DFT results

r²SCAN on r²SCAN+rVV10 geometries predicts that reacted benzaldehyde (turned into C8H9O (with CH3 from the slab, on Si)) on amorphous SiO2 slab with 2.1 –OSiMe3/nm² and 2.1 OH/nm² on its surface (surface coverage 0.69 nm⁻²) (remark: one small patch, and a learned potential made the glass; the surface is metastable, as it has a lower form; other products may be lower) has a ΔE_vac relative to the adsorbate-free surface of -0.01 eV.
r²SCAN on r²SCAN+rVV10 geometries predicts that intact adsorbed ZnEt2 on amorphous HfO2 surface at a coverage of 6.7 F atoms per nm² (surface coverage 0.84 nm⁻²) (remark: one small patch, and a learned potential made the glass; the surface is metastable, as it has a lower form; a bond of the surface opens) has a ΔE_vac relative to the adsorbate-free surface of -0.25 eV.
r²SCAN on r²SCAN+rVV10 geometries predicts that intact adsorbed NEt3 on hydroxyl-covered anatase TiO2(001) with a terminal OH density of 4.7 × 10¹⁴ cm⁻² (surface coverage 0.78 nm⁻²) (remark: the real surface's full reconstruction is left out; at best metastable, as a reacted form is lower) has a ΔE_vac relative to the adsorbate-free surface of -0.66 eV.
r²SCAN on r²SCAN+rVV10 geometries gives intact adsorbed NbCl5 on Al2O3(0001) (α phase, clean surface) (surface coverage 0.73 nm⁻²) (remark: at best metastable, as a reacted form is lower) a ΔE_vac relative to the adsorbate-free surface of 0.82 eV.
r²SCAN on r²SCAN+rVV10 geometries gives reacted B2H6 (rearranged) on hydroxylated (0001) surface of hexagonal La2O3 with 10.0 OH groups per nm² (surface coverage 0.83 nm⁻²) (remark: one of several forms of this termination; the surface is metastable, as it has a lower form; other products may be lower) a ΔE_vac relative to the adsorbate-free surface of 0.94 eV.
r²SCAN on r²SCAN+rVV10 geometries predicts that reacted NH (inserted into a surface Ge-Ge bond) on pristine p(2×2)-reconstructed Ge(100) with buckled dimers (surface coverage 0.78 nm⁻²) (remark: other products may be lower) has a ΔE_vac relative to the adsorbate-free surface of -0.03 eV.
r²SCAN on r²SCAN+rVV10 geometries gives reacted HBr (split into Br (on Ga) and H (on O)) on OH-terminated β-Ga2O3(010) with 5.8 terminal and 5.8 bridging hydroxyls per nm² (surface coverage 0.73 nm⁻²) (remark: other products may be lower) a ΔE_vac relative to the adsorbate-free surface of 0.36 eV.
r²SCAN on r²SCAN+rVV10 geometries predicts that reacted ZnEt2 (split into C2H5Zn (on F) and C2H5 (on Al)) on AlN(0001), with three F for every four top Al atoms (coverage 1.00 per nm²) (remark: the slab has an unscreened polarization field; other products may be lower) has a ΔE_vac relative to the adsorbate-free surface of 0.45 eV.
r²SCAN on r²SCAN+rVV10 geometries predicts that intact adsorbed GaEt3 on hydroxylated monoclinic ZrO2(-111), with 4.5 bridging OH per nm² (coverage 0.75 per nm²) (remark: a bond of the surface opens) has a ΔE_vac relative to the adsorbate-free surface of 0.31 eV.
r²SCAN on r²SCAN+rVV10 geometries gives intact adsorbed AsH3 on buckled-dimer Si0.5Ge0.5(100)p(2×2) surface without adsorbates (surface coverage 0.82 nm⁻²) (remark: one random arrangement of the alloy; at best metastable, as a reacted form is lower) a ΔE_vac relative to the adsorbate-free surface of -0.69 eV.
r²SCAN on r²SCAN+rVV10 geometries gives reacted TiCl4 (split into Cl3Ti (on F, O and Zn) and Cl (on Zn)) on fluorinated ZnO(10-10) (wurtzite) with F at 11.9 per nm² (surface coverage 0.75 nm⁻²) (remark: the surface is metastable, as it has a lower form; other products may be lower) a ΔE_vac relative to the adsorbate-free surface of -0.37 eV.
r²SCAN on r²SCAN+rVV10 geometries gives the adsorbed product of the step O-H* + TiCl4 → O-TiCl3* + HCl on GaAs(110), with one OH on each top Ga and one H on each top As (coverage 0.74 per nm²) (remark: the surface is metastable, as it has a lower form; the product may have lower forms) a ΔE_vac relative to the adsorbate-free surface of 0.31 eV.